Zn2HgS3 (space group R3m), copper on the zinc site (Cu_Zn) (site 1 of 2), 1 in 8 / DFT (r2SCAN) / cell length a 3.882 angstrom / unit-cell edge length c 29.38 angstrom / average bond length at the dopant site (4 nearest neighbors) 2.306 angstrom / change in average atomic volume -1.162 %
Al2LaSi2 (space group Fmmm) / DFT (r2SCAN) / mean atomic volume 19.3 Å3/atom
IrFe2(100) slab (space group C2/m), 16.7 Å film / DFT (r2SCAN) / average nearest-neighbor distance 2.503 angstrom / distance between the top and bottom atomic planes of the slab 16.09 angstrom / closest atom–atom distance 2.412 angstrom
Zn8CS7 (space group P6_3mc), far pair / CHGNet 0.3.0 (machine-learned potential) / pair association energy (negative favors association) 0.078 eV
G-phase Al12Mn, chromium on the manganese site (Cr_Mn), 1 in 4 / hybrid DFT (HSE06) / average DOS within approximately ±0.4 eV of the Fermi level 0.236 states/eV per atom
In2RhMg(001) slab (space group Cmcm), 16.8 Å film / DFT (LDA) (remark: doubtful: it includes the strain energy of another functional's geometry) / surface energy per unit area 1.25 J m-2
ordered YSn0.75Si1.25 (space group C2) / DFT (r2SCAN) (remark: doubtful: it includes the strain energy of another functional's geometry) / YSi2–YSn2 mixing energy (I41/amd endmembers as reference) 80.48 meV/atom
TaCsP2O8 (space group C2/m), neutral phosphorus self-interstitial (P_i), 48-atom cell, from the pure elements / hybrid DFT (HSE06) (remark: doubtful: it includes the strain energy of another functional's geometry) / defect formation enthalpy ΔHf 3.37 eV
CoV2BaO8(10-10) slab (space group P-3), 13.4 Å film / HISS / maximum local spin moment 1.124 Bohr magnetons
PdNbZr2 (space group P4/mmm), neutral niobium on the palladium site (Nb_Pd), 32-atom cell, from the pure elements / DFT (r2SCAN) / defect formation enthalpy ΔHf 2.06 eV
AgBC4N4 (silver tetracyanoborate) (space group P-43m), fluorine on the carbon site (F_C), 1 in 12 / DFT (r2SCAN) / net spin magnetisation per cell 1 Bohr magnetons
BiSrLi (space group P4/nmm) / DFT (PBEsol) / heat of formation -0.86 eV/atom
Bi3Pd8Sr4Sb (space group Fmm2) / DFT (r2SCAN) / avg. distance from Sb to its 6 NNs 2.715 angstrom
WAl5 (space group P6322) / HSE12s / average DOS within approximately ±0.4 eV of the Fermi level 0.159 states/eV per atom
Zr2S3 (space group P-31c), neutral sulfur self-interstitial (S_i), 40-atom cell / DFT (r2SCAN) / maximum displacement of a host atom from its unrelaxed position 0.634 angstrom
BiTeS(110) slab (space group C2/m), 16.4 Å film / DFT (LDA) (remark: doubtful: it includes the strain energy of another functional's geometry) / surface energy per unit area 0.40 J m-2
Bi2O2Se (bismuth oxyselenide) (space group I4/mmm) / hybrid DFT (HSE06) / calculated widest gap in the density of states around EF 1.127 eV / calculated electronic gap between occupied and empty levels 1.127 eV
RuCoNi2 (space group R-3m) / DFT (PBEsol) / cell length a 2.534 angstrom / unit-cell edge length c 24.44 angstrom / density 10.17 g/cc / average nearest-neighbor distance 2.477 angstrom / closest atom–atom distance 2.457 angstrom
Cu3Ag2Co(11-20) slab (space group P-3m1), 8.0 Å film / GAM / E_vac − EF 4.09 eV
AlIr6Y2B3 (space group P-6m2) / DFT (LDA) / average DOS within approximately ±0.4 eV of the Fermi level 0.397 states/eV per atom
CuK2Br3 (space group Pnma), neutral vacancy on the potassium sublattice (V_K) (7-fold site), 48-atom cell / DFT (r2SCAN) / net spin magnetisation per cell 1 Bohr magnetons / maximum local spin moment 0.125 Bohr magnetons
InMg4Sr2Ge3 (space group P-4m2), neutral vacancy on the germanium sublattice (V_Ge) (4-fold site), 30-atom cell, from the pure elements / DFT (r2SCAN) / defect formation enthalpy ΔHf 1.27 eV
WVTaSi6(010) slab (space group Fmm2), 15.8 Å film / DFT (r2SCAN) / average nearest-neighbor distance 2.527 angstrom / distance between the top and bottom atomic planes of the slab 14.21 angstrom / closest atom–atom distance 2.444 angstrom
Al2CoTi2 (space group I4mm), neutral vacancy on the aluminum sublattice (V_Al) (12-fold site), 25-atom cell / DFT (PBEsol) / average DOS within approximately ±0.4 eV of the Fermi level 0.938 states/eV per atom